Computed values

SiGe3C2O2S2 (space group P1) by DFT-LDA (remark: doubtful: it includes the strain energy of another functional's geometry) → energy of mixing from Ge2COS and Si2COS in the Cc structure -11.15 meV/atom